{"compound": "K₂MgH₃F", "space_group": "Immm, No. 71", "method": "PBEsol", "remark": "without LO-TO splitting", "top optical phonon [cm-1]": 1223}